Formula, Space group, System, Functional, Remark, Result
BaCa2PbO, P4/mmm, -, SevenNet-l3i5 (machine-learned potential), doubtful: the cell and its end members may not have kept one structure, mixing energy relative to Ba3PbO and Ca3PbO in the Pm-3m structure 97.22 meV per atom
α-quartz GeO2, P3221, "(0001) surface, 11.4 Å film", SCAN, -, electron affinity (EA) 4.62 eV
InAlAs2, P1, "neutral As vacancy (site 1 of 6), 24-atom cell", LDA, doubtful, total spin magnetic moment of the cell 0.000 μ_B; highest spin magnetic moment among all atomic sites 0.000 μ_B
B2 AlRu, -, "(1 1 0) facet, 8.5 Å film", r2SCAN, doubtful: it includes the strain energy of another functional's geometry, surface energy per unit area 2.43 J m⁻²
SrCo2Ge2, I4/mmm, "(1 0 1) facet, 3.7 Å film", PBE, -, work function Φ 4.59 eV
Cd2MnS3, Imm2, -, PBEsol, -, lowest ω_opt(Γ) (< 0 if imaginary) 50.68 1/cm
Ga2Al3As2Sb3, Cm, -, PET-OMAD-S (machine-learned potential), -, B_0 54 GPa
CsCl-type YIr, -, "(1 1 0) facet, 4.8 Å film", PBEsol, -, calculated E_gap 0.00 eV